Computed values

Calculations on a gain peak (mostly the O-H stretch of OH bonded to Hf; the 2nd highest in wavenumber of 3 such) in the infrared difference spectrum (after less before, reacting groups only, field normal to the surface, 20 cm-1 line width) of the step O-Hf(C5H5)(OH)2* + H2O → O-Hf(OH)3* + CpH (earlier: HfCp(NMe2)3 binds at O-H and loses NMe2 as HNMe2, then H2O replaces the grafted group's NMe2 with OH, releasing HNMe2 (twice)) on α-cristobalite SiO2(101) with a single-silanol density of 4.9 nm⁻² (A_cell = 1.6 nm²) with r2SCAN+rVV10 (remark: not checked against measurements; the product may have lower forms) yield an IR intensity gain per cell, expressed as a single line of equal peak height of 17 km/mol.
Calculations on a gain peak (mostly the bend of OH bonded to three Al; the 3rd highest in wavenumber of 3 such) in the infrared difference spectrum (after less before, reacting groups only, field normal to the surface, 20 cm-1 line width) of the step O-H* + HfCl4 → O-HfCl3* + HCl on hydroxylated alpha-Al2O3 (1-102) carrying 4.1 × 10¹⁴ terminal and 4.1 × 10¹⁴ bridging OH per cm² (A_cell = 1.2 nm²) with r2SCAN+rVV10 (remark: not checked against measurements; the product may have lower forms) yield an IR intensity gain per cell, expressed as a single line of equal peak height of 4.5 km/mol.
With r2SCAN+rVV10, we obtain for a gain peak (mostly the scissor of NH2 bonded to N and Rh) in the infrared difference spectrum (after less before, reacting groups only, field normal to the surface, 20 cm-1 line width) of the step N2H4 → NHNH2* + H* (N2H4 dissociates at a bond to H) on Rh(111) (clean) (A_cell = 1.0 nm²) (remark: not checked against measurements; the product may have lower forms) an IR intensity gain per cell, expressed as a single line of equal peak height of 18 km/mol.
With r2SCAN+rVV10, we obtain for a gain peak (mostly the symmetric C-H stretch of CH3 bonded to C) in the infrared difference spectrum (after less before, reacting groups only, field normal to the surface, 20 cm-1 line width) of the step O-AlMe(OiPr)* + H2O → O-Al(OH)(OiPr)* + CH4 (earlier: AlMe2(OiPr) monomer binds at O-H and loses Me as CH4) on amorphous InGaZnO4 slab bearing 6.9 OH per square nanometer of surface (A_cell = 1.2 nm²) (remark: not checked against measurements; one small patch, and a learned potential made the glass; the product may have lower forms) an IR intensity gain per cell, expressed as a single line of equal peak height of 2.6 km/mol.
With r2SCAN+rVV10, we obtain for a gain peak (mostly the symmetric Si-H stretch of SiH2 bonded to C and Si) in the infrared difference spectrum (after less before, reacting groups only, field normal to the surface, 20 cm-1 line width) of the step SiH3CH3(g) → SiH2CH3* + H* (at an adatom and the nearest rest atom (bare Si and bare Si)) on adsorbate-free Si(111)-2×2 surface with adatoms (A_cell = 1.5 nm²) (remark: not checked against measurements; the product may have lower forms) an IR intensity gain per cell, expressed as a single line of equal peak height of 7.4 km/mol.
With r2SCAN+rVV10, we obtain for a gain peak (mostly the antisymmetric C-H stretch of CH3 bonded to N) in the infrared difference spectrum (after less before, reacting groups only, field normal to the surface, 20 cm-1 line width) of the step N-H* + Hf(NMe2)4 → N-Hf(NMe2)3* + HNMe2 on amorphous Si3N4 at surface coverages of 4.3 nm⁻² for NH2 and 4.3 nm⁻² for NH (A_cell = 1.2 nm²) (remark: not checked against measurements; one small patch, and a learned potential made the glass; the product may have lower forms) an IR intensity gain per cell, expressed as a single line of equal peak height of 47 km/mol.
With r2SCAN+rVV10, we obtain for a gain peak (mostly the C-H stretch of CH3 bonded to three Mo) in the infrared difference spectrum (after less before, reacting groups only, field normal to the surface, 20 cm-1 line width) of the step InMe3 → InMe2* + Me* on Mo(110) (clean) (A_cell = 1.1 nm²) (remark: not checked against measurements; the product may have lower forms) an IR intensity gain per cell, expressed as a single line of equal peak height of 1.0 km/mol.
Calculations on a gain peak (mostly the C-H stretch of CH3 bonded to N; the higher in wavenumber of 2 such) in the infrared difference spectrum (after less before, reacting groups only, field normal to the surface, 20 cm-1 line width) of the step Ge-H* + Hf(NEtMe)4 → Ge-NEtMe* + HfH(NEtMe)3 on H-terminated Ge(100)-(2×1) (one H per dimer atom) (A_cell = 1.3 nm²) with r2SCAN+rVV10 (remark: not checked against measurements; the product may have lower forms) yield an IR intensity gain per cell, expressed as a single line of equal peak height of 23 km/mol.
With r2SCAN+rVV10, we obtain for a gain peak (mostly the C-O stretch of O bonded to C and Ru; the higher in wavenumber of 2 such) in the infrared difference spectrum (after less before, reacting groups only, field normal to the surface, 20 cm-1 line width) of the step W(CO)6 → W(CO)5* + CO* on Ru(0001) (clean) (A_cell = 1.0 nm²) (remark: not checked against measurements; the product may have lower forms) an IR intensity gain per cell, expressed as a single line of equal peak height of 1.6 km/mol.
Calculations on a gain peak (mostly the O-H stretch of OH bonded to Ga) in the infrared difference spectrum (after less before, reacting groups only, field normal to the surface, 20 cm-1 line width) of the step O-H* + SiMe3(NMe2) → O-SiMe3* + HNMe2 on GaAs(110), with one OH on each top Ga and one H on each top As (1.4 nm² cell) with r2SCAN+rVV10 (remark: not checked against measurements; the product may have lower forms) yield an IR intensity gain per cell, expressed as a single line of equal peak height of 5.1 km/mol.
Calculations on a gain peak (mostly the antisymmetric C-H stretch of CH3 bonded to N) in the infrared difference spectrum (after less before, reacting groups only, field normal to the surface, 20 cm-1 line width) of the step Hf(NMe2)4 → Hf(NMe2)3* + NMe2* on Ir(111) (clean) (A_cell = 1.0 nm²) with r2SCAN+rVV10 (remark: not checked against measurements; the product may have lower forms) yield an IR intensity gain per cell, expressed as a single line of equal peak height of 14 km/mol.
With r2SCAN+rVV10, we obtain for a gain peak (mostly the antisymmetric deformation of CH3 bonded to N) in the infrared difference spectrum (after less before, reacting groups only, field normal to the surface, 20 cm-1 line width) of the step Si-H* + Hf(NEtMe)4 → Si-Hf(NEtMe)3* + HNEtMe on Si0.5Ge0.5(100)-(2×1), with one H on each dimer atom (1.2 nm² cell) (remark: not checked against measurements; one random arrangement of the alloy; the product may have lower forms) an IR intensity gain per cell, expressed as a single line of equal peak height of 8.9 km/mol.